Simulation summary

## amorphous HfO2 bearing 6.7 OH groups per square nanometer, C atom (in C12H33HfN4; bonded to 3 H and N; one of 4 alike) of reacted Hf(NEtMe)4 (turned into C12H33HfN4 (with H from the slab, on O)), coverage = 0.42/nm2
r2SCAN+rVV10 results
remark: one small patch, and a learned potential made the glass; other products may be lower
shortest C–H bond length: 1.09 Å
longest C-H bond distance: 1.10 Å
bonded C–N distance: 1.44 Å
height h above the top non-H atom of the adsorbate-free slab: 1.2 Å